Calculated properties

monoclinic gallium oxide, C substituting for O neighboring Cl substituting for O (C_O–Cl_O), charge +1, on the O site with 3 Ga at 1.84 to 1.94 Å, atom: Ga with 4 O at 1.93 to 2.32 Å, 1 C at 1.95 Å and 1 Cl at 2.42 Å, 1.9 Å from the defect; PBEsol ΔSCF on r2SCAN geometries (remark: such values missed their lab check, which had only other elements); gallium 2p core-electron binding energy minus its value at the same site in the defect-free lattice: 0.16 eV; Ga 2p binding energy minus its site-averaged value in the defect-free lattice: 0.09 eV
non-crystalline In–Ga–Zn oxide with [In]:[Ga]:[Zn] = 1:3:2, Ga atom (neighbours O at 1.81, 1.81, 1.85 and 1.94 Å; nearest metal Ga at 2.99 Å; 1.97 Å from the defect) at an O vacancy (charge +2; the missing O was bonded to 2 In and 1 Ga; nearest metals Ga at 2.0 Å, Ga at 2.4 Å, In at 2.4 Å, In at 3.0 Å and Ga at 3.0 Å); HSE06 ΔSCF on r2SCAN geometries (remark: not checked against measurements; a learned potential made the glass; includes a lasting rearrangement of the glass; without the cell's charged background, about 0.2 eV higher per unit of positive charge); gallium 2p core-level binding energy minus its mean value in the film without defects: 0.74 eV
Al2O3 on the cation-terminated In0.5Ga0.5As(001) surface, Ga atom (bonded to 3 As at 2.37 to 2.42 Å; 3.3 Å from the defect's centre; 3.9 Å into the In0.5Ga0.5As from the interface) at an As vacancy (charge +3; 1.9 Å into the In0.5Ga0.5As from the interface) in a stack; r2SCAN ΔSCF on HSE06 geometries (remark: atoms' shifts narrowly missed their lab check; one small model of the interface; the alloy is an ordered stand-in; includes a wider rearrangement of the stack; a bond of the stack has broken); Ga 2p binding energy minus its average over interior sites of the In0.5Ga0.5As without the defect: 0.83 eV
low-density amorphous InGaZnO4 (5.53 g/cm³), Ga atom (neighbours O at 1.83, 1.85 and 1.87 Å; H at 1.63 Å; nearest metal Ga at 3.10 Å; 1.63 Å from the defect) at an O vacancy holding one H (charge +1; as H on metal; the missing O was bonded to 1 Ga and 2 Zn; nearest metals Ga at 1.7 Å, Zn at 1.8 Å, Zn at 2.4 Å, Zn at 3.3 Å and Zn at 3.4 Å); r2SCAN ΔSCF (remark: not checked against measurements; a learned potential made the glass; without the cell's charged background, about 0.2 eV higher per unit of positive charge); gallium 2p core-level binding energy minus its mean value in the film without defects: 0.44 eV
non-crystalline In–Ga–Zn oxide with [In]:[Ga]:[Zn] = 3:1:1, Ga atom (neighbours O at 1.88, 1.90, 1.93 and 2.03 Å; H at 1.66 Å; nearest metal Zn at 2.89 Å; 1.66 Å from the defect) at an O vacancy holding two H (charge 0; as two H on metals; the missing O was bonded to 3 In and 1 Ga; nearest metals Ga at 1.8 Å, In at 2.3 Å, In at 2.7 Å, In at 2.7 Å and In at 3.4 Å); LAK ΔSCF on r2SCAN geometries (remark: not checked against measurements; a learned potential made the glass); gallium 2p core-level binding energy minus its mean value in the film without defects: -0.15 eV
SiO2 (amorphous) on Ga2O3(001) (β phase), Ga atom (bonded to 4 O at 1.82 to 1.86 Å; 4.6 Å into the β-Ga2O3 from the interface) in a stack; HSE06 ΔSCF (remark: atoms' shifts narrowly missed their lab check; one small model of the interface); Ga 2p XPS chemical shift from the mean line in the interior of the β-Ga2O3 layer: -0.01 eV
amorphous In-Ga-Zn oxide (In:Ga:Zn = 1:1:4), Ga atom (neighbours O at 1.82, 1.85, 1.91 and 1.92 Å; nearest metal Zn at 2.96 Å), defect-free, quenched sample 3; r2SCAN ΔSCF (remark: not checked against measurements; a learned potential made the glass); gallium 2p core-level binding energy minus its mean value in the film without defects: 0.15 eV
Al2O3/GaN(0001) interface, Ga atom (bonded to 3 N at 1.99 to 2.03 Å and 1 Al at 2.69 Å; 1.6 Å from the defect's centre; 0.7 Å into the GaN from the interface at the Ga face (0001) of GaN) at an O vacancy (charge 0; 0.8 Å into the amorphous Al2O3 from the interface at the Ga face (0001) of GaN) in a stack; PBEsol ΔSCF on HSE06 geometries (remark: atoms' shifts narrowly missed their lab check; one small model of the interface; the glass has partly ordered); Ga 2p chemical shift relative to the same atom in the absence of the defect: -0.44 eV; initial-state Ga 2p binding energy shift relative to the same atom in the defect-free structure: -0.01 eV; Ga 2p chemical shift due to final-state effects, relative to the same atom in the defect-free system: -0.43 eV